compound & space group & functional & volume [Å³ per atom] \\
\hline
VIn₂₄Si₁₁S₃₆ & No. 1 & r2SCAN meta-GGA & 27 \\